Calculations on monoclinic Li₄BeBr₆ (space group Cc) with r²SCAN+rVV10 shifted to the HSE06 gap yield an onset of direct absorption at 1 per μm of 6.17 eV, a computed onset above band gap of 0.12 eV, an onset of direct absorption at 10 per μm of 7.24 eV, a direct absorption at 589 nm of 0.00 per μm and an efficiency of an ideal solar cell 0.5 μm thick by direct absorption of 0.0 %.
With r²SCAN+U, we obtain for trigonal ZnCo₂F₆ (space group P3̄1m) a mean Bader basin volume (Zn) of 8.8 Å³, a mean Bader basin volume (Co) of 9.1 Å³ and a mean Bader basin volume (F) of 12.6 Å³.
Calculations on orthorhombic TlCdScF₆ (space group Imma) with r2SCAN meta-GGA yield an electrons per atom (filled shells, Sc 3d) of 1.0, a band centre from the valence band top (filled shells, Sc 3d) of -2.59 eV, an electrons per atom (filled shells, F 2p) of 5.7 and a band centre from the valence band top (filled shells, F 2p) of -1.80 eV.
With r²SCAN+rVV10, we obtain for orthorhombic K₂TlCaBr₅ (space group Cmc2₁) a field gradient Vzz (Tl) of -15.0 ×10²¹ V/m², a field gradient's asymmetry (Tl) of 0.22, a field gradient Vzz (Ca) of 0.99 ×10²¹ V/m², a field gradient's asymmetry (Ca) of 0.75, a quadrupole coupling size (Ca) of 0.976 MHz and a highest NQR line (Ca) of 0.197 MHz.